hexagonal ScV2B6 [P63/mmc] by HSEsol (remark: doubtful: it includes the strain energy of another functional's geometry) → energy relative to the P6/mmm order with 50% unlike pairs -8.504 meV/atom